{"formula": "MoSi2", "sg": "I4/mmm", "case": "cleavage through a sheet of B on Si sites in the (001) plane, C11b structure, 2.44 B per nm² or 1 per 4 primitive cells of the plane, neutral cell, cut between atomic planes 1.33 Å apart, with Si outermost on both sides", "xc": "r2SCAN", "rigid-body separation energy E_sep at a crack opening of 0.25 Å [J/m^2]": 0.405, "rigid-body separation energy E_sep at a crack opening of 0.45 Å [J/m^2]": 1.044, "rigid-body separation energy E_sep at a crack opening of 0.57 Å [J/m^2]": 1.466, "rigid-body separation energy E_sep at a crack opening of 0.65 Å [J/m^2]": 1.749, "rigid-body separation energy E_sep at a crack opening of 0.9 Å [J/m^2]": 2.588, "rigid-body separation energy E_sep at a crack opening of 1.4 Å [J/m^2]": 3.828}